Q: What does r2SCAN give for Fe6Ti5Zr [Cmmm]?
A: The unscreened plasma energy of free electrons is 3.51 eV, the least unscreened plasma energy over polarisations is 3.22 eV, the lowest plasmon is 10.19 eV, the sunlight absorbed by an opaque piece is 44 %, the daylight through a 10 nm film is 11 % and the width of hyperbolic range is 0.00 eV.

Q: What does r2SCAN give for Ni4Pa3Si4 [Immm]?
A: The unscreened plasma energy of free electrons is 2.07 eV, the least unscreened plasma energy over polarisations is 1.86 eV, the lowest plasmon is 16.85 eV, the sunlight absorbed by an opaque piece is 46 %, the daylight through a 10 nm film is 22 % and the width of hyperbolic range is 0.00 eV.

Task: estimate the r2SCAN result for Al2ZnIr3 [P4/mmm].
Answer: unscreened plasma energy of free electrons 5.97 eV, least unscreened plasma energy over polarisations 5.44 eV, sunlight absorbed by an opaque piece 44 %, daylight through a 10 nm film 33 % and mean interband ε2 from 800 to 2500 nm 15

Task: estimate the r2SCAN result for Ce4O4S3 [Pbam].
Answer: unscreened plasma energy of free electrons 0.43 eV, least unscreened plasma energy over polarisations 0.13 eV, lowest plasmon 15.80 eV, sunlight absorbed by an opaque piece 76 %, daylight through a 10 nm film 59 % and width of hyperbolic range 0.00 eV

Q: What does r2SCAN give for Ti2MoRh [P4/mmm]?
A: The unscreened plasma energy of free electrons is 4.76 eV, the least unscreened plasma energy over polarisations is 4.27 eV, the lowest plasmon is 10.99 eV, the plasmonic quality −ε1/ε2 at 633 nm is 0.17, the sunlight absorbed by an opaque piece is 37 % and the daylight through a 10 nm film is 18 %.

Q: What does r2SCAN give for YbPdAuSi2 [I-4m2]?
A: The unscreened plasma energy of free electrons is 4.83 eV, the least unscreened plasma energy over polarisations is 4.59 eV, the lowest plasmon is 15.24 eV, the plasmonic quality −ε1/ε2 at 633 nm is 0.43, the sunlight absorbed by an opaque piece is 40 % and the daylight through a 10 nm film is 42 %.

Q: What does r2SCAN give for Ni5GeP [P4/mmm]?
A: The unscreened plasma energy of free electrons is 3.72 eV, the least unscreened plasma energy over polarisations is 3.63 eV, the lowest plasmon is 20.57 eV, the plasmonic quality −ε1/ε2 at 633 nm is 0.33, the sunlight absorbed by an opaque piece is 39 % and the daylight through a 10 nm film is 25 %.

Task: estimate the r2SCAN result for La4Ir2Sn3Ge2 [C2/m].
Answer: unscreened plasma energy of free electrons 2.70 eV, least unscreened plasma energy over polarisations 1.58 eV, lowest plasmon 13.82 eV, sunlight absorbed by an opaque piece 50 %, daylight through a 10 nm film 27 % and width of hyperbolic range 0.00 eV

Q: What does r2SCAN give for La2Pd5 [Cccm]?
A: The unscreened plasma energy of free electrons is 2.68 eV, the least unscreened plasma energy over polarisations is 1.97 eV, the lowest plasmon is 9.93 eV, the sunlight absorbed by an opaque piece is 48 %, the daylight through a 10 nm film is 29 % and the width of hyperbolic range is 0.00 eV.

Q: What does r2SCAN give for Ba3Ag4Zn2 [C2/m]?
A: The unscreened plasma energy of free electrons is 3.75 eV, the least unscreened plasma energy over polarisations is 3.19 eV, the lowest plasmon is 7.43 eV, the plasmonic quality −ε1/ε2 at 633 nm is 0.86, the sunlight absorbed by an opaque piece is 35 % and the daylight through a 10 nm film is 41 %.

Q: What does r2SCAN give for Ga2Zn4Sr3 [C2/m]?
A: The unscreened plasma energy of free electrons is 3.83 eV, the least unscreened plasma energy over polarisations is 3.15 eV, the lowest plasmon is 11.07 eV, the plasmonic quality −ε1/ε2 at 633 nm is 1.3, the sunlight absorbed by an opaque piece is 34 % and the daylight through a 10 nm film is 51 %.

Q: What does r2SCAN give for InAu5Ag6 [Immm]?
A: The unscreened plasma energy of free electrons is 7.92 eV, the least unscreened plasma energy over polarisations is 7.09 eV, the plasmonic quality −ε1/ε2 at 633 nm is 3.1, the sunlight absorbed by an opaque piece is 16 %, the daylight through a 10 nm film is 45 % and the width of hyperbolic range is 0.00 eV.

Q: What does r2SCAN give for Rh2YGeSi [I4mm]?
A: The unscreened plasma energy of free electrons is 4.20 eV, the least unscreened plasma energy over polarisations is 3.57 eV, the lowest plasmon is 15.09 eV, the plasmonic quality −ε1/ε2 at 633 nm is 0.08, the sunlight absorbed by an opaque piece is 43 % and the daylight through a 10 nm film is 31 %.

Q: What does r2SCAN give for La2ScAu3Al4 [P-4m2]?
A: The unscreened plasma energy of free electrons is 3.54 eV, the least unscreened plasma energy over polarisations is 2.23 eV, the lowest plasmon is 13.15 eV, the plasmonic quality −ε1/ε2 at 633 nm is 0.23, the sunlight absorbed by an opaque piece is 42 % and the daylight through a 10 nm film is 29 %.

Task: estimate the r2SCAN result for Sc3Cu4Sn4 [Immm].
Answer: unscreened plasma energy of free electrons 3.03 eV, least unscreened plasma energy over polarisations 2.32 eV, lowest plasmon 14.24 eV, sunlight absorbed by an opaque piece 48 %, daylight through a 10 nm film 20 % and width of hyperbolic range 0.00 eV

Q: What does r2SCAN give for InMgY2C [P4/mmm]?
A: The unscreened plasma energy of free electrons is 3.89 eV, the least unscreened plasma energy over polarisations is 3.50 eV, the lowest plasmon is 11.17 eV, the sunlight absorbed by an opaque piece is 52 %, the daylight through a 10 nm film is 35 % and the width of hyperbolic range is 0.00 eV.

Q: What does r2SCAN give for YNa2F6 [P-62m]?
A: The unscreened plasma energy of free electrons is 0.87 eV, the least unscreened plasma energy over polarisations is 0.57 eV, the lowest plasmon is 1.58 eV, the width of clear window above plasmon is 8.79 eV, the sunlight absorbed by an opaque piece is 79 % and the daylight through a 10 nm film is 99 %.

Q: What does r2SCAN give for Ni4TmAs2 [P4_2/mnm]?
A: The unscreened plasma energy of free electrons is 2.98 eV, the least unscreened plasma energy over polarisations is 2.57 eV, the lowest plasmon is 19.01 eV, the plasmonic quality −ε1/ε2 at 633 nm is 0.15, the sunlight absorbed by an opaque piece is 43 % and the daylight through a 10 nm film is 34 %.

Q: What does r2SCAN give for Ga3Cu4PdY2 [P-4m2]?
A: The unscreened plasma energy of free electrons is 5.00 eV, the least unscreened plasma energy over polarisations is 3.51 eV, the lowest plasmon is 13.91 eV, the plasmonic quality −ε1/ε2 at 633 nm is 1.4, the sunlight absorbed by an opaque piece is 29 % and the daylight through a 10 nm film is 45 %.

Task: estimate the r2SCAN result for Mn3VZr2 [R-3m].
Answer: unscreened plasma energy of free electrons 2.52 eV, least unscreened plasma energy over polarisations 2.21 eV, lowest plasmon 17.75 eV, sunlight absorbed by an opaque piece 44 %, daylight through a 10 nm film 20 % and width of hyperbolic range 0.00 eV

Task: estimate the r2SCAN result for SnZn2Sc5 [I4/mcm].
Answer: unscreened plasma energy of free electrons 1.87 eV, least unscreened plasma energy over polarisations 1.48 eV, lowest plasmon 13.76 eV, plasmonic quality −ε1/ε2 at 633 nm 0.20, sunlight absorbed by an opaque piece 45 % and daylight through a 10 nm film 40 %

Q: What does r²SCAN+rVV10 give for BiSnSr [Cm]?
A: The unscreened plasma energy of free electrons is 2.31 eV, the least unscreened plasma energy over polarisations is 1.21 eV, the lowest plasmon is 11.59 eV, the plasmonic quality −ε1/ε2 at 633 nm is 0.07, the sunlight absorbed by an opaque piece is 45 % and the daylight through a 10 nm film is 27 %.

Q: What does r2SCAN give for Zr6PTe2 [P-62m]?
A: The unscreened plasma energy of free electrons is 1.97 eV, the least unscreened plasma energy over polarisations is 1.72 eV, the lowest plasmon is 18.09 eV, the plasmonic quality −ε1/ε2 at 633 nm is 0.02, the sunlight absorbed by an opaque piece is 43 % and the daylight through a 10 nm film is 19 %.

Q: What does r2SCAN give for IrRuV [Cmcm]?
A: The unscreened plasma energy of free electrons is 5.03 eV, the least unscreened plasma energy over polarisations is 4.24 eV, the lowest plasmon is 11.33 eV, the sunlight absorbed by an opaque piece is 33 %, the daylight through a 10 nm film is 9 % and the width of hyperbolic range is 0.00 eV.

Task: estimate the r2SCAN result for Sn6V6Y [P6/mmm].
Answer: unscreened plasma energy of free electrons 2.03 eV, least unscreened plasma energy over polarisations 1.72 eV, lowest plasmon 16.76 eV, sunlight absorbed by an opaque piece 48 %, daylight through a 10 nm film 30 % and width of hyperbolic range 0.00 eV

Q: What does r2SCAN give for Pt10YLa [Pmmm]?
A: The unscreened plasma energy of free electrons is 4.92 eV, the least unscreened plasma energy over polarisations is 4.25 eV, the lowest plasmon is 22.15 eV, the plasmonic quality −ε1/ε2 at 633 nm is 0.30, the sunlight absorbed by an opaque piece is 34 % and the daylight through a 10 nm film is 20 %.

Task: estimate the r2SCAN result for In8SrLi4 [I4/mmm].
Answer: unscreened plasma energy of free electrons 4.80 eV, least unscreened plasma energy over polarisations 4.19 eV, lowest plasmon 11.27 eV, plasmonic quality −ε1/ε2 at 633 nm 0.66, sunlight absorbed by an opaque piece 26 % and daylight through a 10 nm film 18 %

Task: estimate the r²SCAN+rVV10 result for Sc3YCa3Te8 [R-3m].
Answer: unscreened plasma energy of free electrons 2.69 eV, least unscreened plasma energy over polarisations 2.29 eV, lowest plasmon 1.03 eV, width of clear window above plasmon 0.80 eV, sunlight absorbed by an opaque piece 71 % and daylight through a 10 nm film 54 %

Task: estimate the r²SCAN+rVV10 result for ZrNiTe2 [Cmce].
Answer: unscreened plasma energy of free electrons 1.78 eV, least unscreened plasma energy over polarisations 1.15 eV, lowest plasmon 17.43 eV, sunlight absorbed by an opaque piece 60 %, daylight through a 10 nm film 43 % and width of hyperbolic range 0.00 eV

Q: What does r2SCAN give for CuYLaSi3 [Fmmm]?
A: The unscreened plasma energy of free electrons is 2.74 eV, the least unscreened plasma energy over polarisations is 2.55 eV, the lowest plasmon is 14.78 eV, the sunlight absorbed by an opaque piece is 50 %, the daylight through a 10 nm film is 27 % and the width of hyperbolic range is 0.00 eV.

Task: estimate the r2SCAN result for InPd8Sb2 [C2/m].
Answer: unscreened plasma energy of free electrons 4.58 eV, least unscreened plasma energy over polarisations 4.07 eV, plasmonic quality −ε1/ε2 at 633 nm 0.32, sunlight absorbed by an opaque piece 37 %, daylight through a 10 nm film 26 % and width of hyperbolic range 0.00 eV

Q: What does r2SCAN give for IrRhTiSc [F-43m]?
A: The unscreened plasma energy of free electrons is 4.69 eV, the lowest plasmon is 11.46 eV, the plasmonic quality −ε1/ε2 at 633 nm is 0.01, the sunlight absorbed by an opaque piece is 43 %, the daylight through a 10 nm film is 33 % and the mean interband ε2 from 800 to 2500 nm is 33.